First-principles data

the surface reaction CHCHCCHCH(ads) + O(ads) → CHCHCCHC(ads) + OH(ads) on Rh(100) was studied in RPBE//rev-vdW-DF2, where its transition-state energy relative to the separately adsorbed reactants equals 0.80 eV.